Calculated properties

crystal & space group & case & method & result & lab value \\
\hline
Li$_4$Ag$_{11}$Al(111) surface & No. 139 & - & r2SCAN & electron work function 4.1 eV & - \\
Cs$_8$(SH)$_4$(SeH)$_3$F & No. 6 & - & r²SCAN+rVV10 & mean atomic volume 27 A^3/atom & - \\
Zn$_6$Ga$_{10}$Ge$_9$N$_{26}$ & No. 143 & - & r2SCAN & mean atomic volume 11 A^3/atom & - \\
Bi$_2$MoO$_5$Cl$_2$ & No. 12 & - & r²SCAN+D4 & magnetic moment 0.0 Bohr magnetons per atom & - \\
Cu$_4$SnSiTe$_6$(001) surface & No. 1 & - & r²SCAN+rVV10 & E$_{surf}$ 0.4 J/m^2 & - \\
KBi$_2$OS$_2$Cl & No. 129 & - & r²SCAN+rVV10 & ΔE$_f$ -1.2 eV/atom & - \\
Cd$_2$Zn$_4$(NH$_2$)$_3$F$_9$ & No. 4 & - & HSE06 & mean atomic volume 13 A^3/atom & - \\
Hf$_3$TaC$_4$ & No. 221 & - & r2SCAN & shear modulus G 215 GPa; elastic modulus (E) 509 GPa & - \\
Mg$_3$MoN$_4$ & No. 31 & - & derived from HSE06, and from the study of doping limits (r²SCAN, against HSE06's band edges) & Fermi energy range ΔE$_F$ between the two doping limits 3.09 eV & - \\
Sn3BN3 & P63/m & - & r2SCAN & magnetic moment 0.0 Bohr magnetons per atom & - \\
LaPaO$_4$ & No. 141 & - & PBEsol & calculated lowest direct bandgap 3.03 eV & - \\
Pt$_2$CuIn & No. 123 & - & HSE06 & calculated electronic band gap 0.0 eV & - \\
CsSi & P-43n & - & HSE06 & calculated electronic band gap 2.2 eV & - \\
fcc elemental cerium(100) surface & - & - & r2SCAN & E$_{surf}$ 1.2 J/m^2 & - \\
Ta$_2$Te$_3$ & No. 12 & - & r²SCAN+rVV10 & surface energy γ of the lowest-energy face in its most stable termination 0.19 J/m^2; work function ϕ of the energetically favoured termination of the easiest-to-form crystal face 4.82 eV & - \\
RbTiO2 & R-3m & (0001) surface & LDA & electron work function 2.6 eV & - \\
bronze-phase titanium(IV) oxide & - & - & r2SCAN & ρ 3.72 g/cm³; energy relative to the most stable decomposition products -149 meV per atom; crystal binding energy relative to isolated atoms 6.78 eV/atom & density = 3.73 g/cm³ (TiO2(B), monoclinic); TiO2 (phase not stated): cohesive energy = 435 kcal/mol \\
LiZn$_4$AuSi$_4$F$_{30}$(01$\bar{3}$) surface & No. 1 & - & HSE06, as a correction to r²SCAN+rVV10 & HSE06 ionization potential 11.56 eV; HSE06 electron affinity of the most stable surface 7.98 eV & - \\
α-quartz-type gallium(III) arsenate & - & - & r²SCAN+rVV10 & ΔE$_f$ -1.7 eV/atom & formation enthalpy = -240.6 kcal/mol (298 K) \\
ZnUO4 & P21/c & (010) surface & r2SCAN & E$_{surf}$ 0.8 J/m^2 & - \\
CoFe$_5$N$_6$ & No. 5 & - & r2SCAN & bulk modulus B 163 GPa & - \\
NaTa(BO$_3$)$_2$ & No. 148 & - & HSE06 & calculated lowest direct bandgap 6.03 eV & - \\
PaB$_2$C & No. 166 & - & r2SCAN & ΔE$_f$ -0.6 eV/atom & - \\
Fe$_4$Ni$_5$Al$_{10}$ & No. 87 & - & r2SCAN & maximum local moment m$_{max}$ 1.51 Bohr magnetons; μ_0M_s 0.00 T; magnitude of the spin polarisation of the Fermi-level density of states 0.00 %; energy change from FM to the most stable non-FM ordering -60 meV per magnetic atom & - \\
In8ZrRu(BO3)10 & P1 & - & r2SCAN & magnetic moment 0.0 Bohr magnetons per atom & - \\
hexagonal gadolinium indate & - & neutral V$_\text{O}$ & r2SCAN & vacancy-induced Δμ$_{tot}$ 0.00 Bohr magnetons & - \\
Cs3Y6Sb2AsTe6 & P-31m & - & r²SCAN+rVV10 & ΔE$_f$ -1.6 eV/atom & - \\
zinc silicon nitride (ZnSiN$_2$) & No. 26 & - & HSE06 & magnetic moment 0.0 Bohr magnetons per atom & - \\
NiAs-type CuSn(21$\bar{3}$0) surface & - & - & r2SCAN & E$_{surf}$ 0.8 J/m^2 & - \\
Ca2HfZrO6 & R3 & - & r2SCAN & ΔE$_f$ -3.6 eV/atom & - \\
aluminum orthophosphate (AlPO$_4$) & No. 168 & - & r2SCAN & ΔE$_f$ -2.8 eV/atom & AlPO4 (phase not stated): formation enthalpy = -1733 kJ/mol (298 K) \\
NiAl2GeO6 & R3 & - & r²SCAN+U & ρ 5.18 g/cm³ & - \\